We ran DFT-PBEsol on calcite-type iron(III) borate (R-3c) (remark: not the ground state) and found that its magnetic moment is 0.9 μB/atom.